First-principles data

* NaCuZrS$_3$ (Cmcm), free carriers (electrons): HSE06+SOC highest power factor over relaxation time (300 K) 18 ×10¹⁰ W/(m K² s), highest power factor over relaxation time (600 K) 40 ×10¹⁰ W/(m K² s), highest power factor over relaxation time (900 K) 54 ×10¹⁰ W/(m K² s)
* ZrBeSi (P6$_3$/mmc), free carriers (electrons): HSE06+SOC highest power factor over relaxation time (300 K) 15 ×10¹⁰ W/(m K² s), highest power factor over relaxation time (600 K) 44 ×10¹⁰ W/(m K² s), highest power factor over relaxation time (900 K) 61 ×10¹⁰ W/(m K² s)